clean Ru(0001), C atom (in CO; bonded to O, and to 3 Ru of the surface; one of 2 alike) of reacted Cr(CO)6 (split into C4CrO4 (on Ru) and 2 × CO (on Ru)), at a coverage of 0.99/nm² | r²SCAN ΔSCF on r²SCAN+rVV10 geometries (remark: its lab check passed, but had no case like this; other products may be lower) | Fermi-referenced C 1s XPS binding energy calibrated to a single measured peak 285.01 eV
a-SiO2 (4.1 Si-CH3/nm²), C atom (in a molecule with no bond to the surface; bonded to 3 H and C) of intact adsorbed Si(nPr)(OMe)3, at a coverage of 0.69/nm² | r²SCAN ΔSCF on r²SCAN+rVV10 geometries (remark: its lab check passed, but had no case like this; one small patch, and a learned potential made the glass) | C 1s core ionization energy (relative to the vacuum level of the surface with no adsorbate, calibrated using one experimental peak) 289.45 eV
0.5 ML O(3-fold hollow)/Mo(110)-(2×1), C atom (bonded to 2 H and 2 C; one of 2 alike) of intact adsorbed BuOH, at a coverage of 0.89/nm² | RPBE ΔSCF on r²SCAN+rVV10 geometries (remark: its lab check passed, but had no case like this; the hole is probably overscreened in this small cell) | Fermi-referenced C 1s XPS binding energy calibrated to a single measured peak 285.28 eV
hydroxylated monoclinic HfO2(-111), with 2.3 terminal OH and 2.3 bridging OH per nm², C atom (bonded to 2 F and C) of intact adsorbed hexafluorobutadiene, coverage 0.76 per nm² | HSE06 ΔSCF on r²SCAN+rVV10 geometries (remark: its lab check passed, but had no case like this; a bond of the surface opens) | C 1s core ionization energy (relative to the vacuum level of the surface with no adsorbate, calibrated using one experimental peak) 294.64 eV
clean NiSi(010) (Pnma setting, b the shortest axis), C atom (bonded to H, 2 C and Co; one of 2 alike) of intact adsorbed CoCp(CO)2, at a coverage of 0.89/nm² | r²SCAN ΔSCF on r²SCAN+rVV10 geometries (remark: its lab check passed, but had no case like this; the thin slab distorts; the surface is metastable, as it has a lower form; partly dissociated, with a bond stretched by over 18%; a bond of the surface opens) | Fermi-referenced C 1s XPS binding energy calibrated to a single measured peak 284.04 eV
Si(100)-(2×1), with one NH2 and one H on each dimer, and every NH2 on the same side of the row, C atom (in C2H4O2; bonded to 3 H and C) of reacted acetic acid (inserted into a surface Si-Si bond), coverage 0.85 per nm² | HSE06 ΔSCF on r²SCAN+rVV10 geometries (remark: other products may be lower) | C 1s core ionization energy (relative to the vacuum level of the surface with no adsorbate, calibrated using one experimental peak) 289.33 eV
amorphous Al2O3 with 7.2 OH groups/nm², C atom (bonded to 3 H and N; one of 2 alike) of intact adsorbed HNMe2, at a coverage of 0.90/nm² | HSE06 ΔSCF on r²SCAN+rVV10 geometries (remark: one small patch, and a learned potential made the glass; the surface is metastable, as it has a lower form) | C 1s core ionization energy (relative to the vacuum level of the surface with no adsorbate, calibrated using one experimental peak) 291.49 eV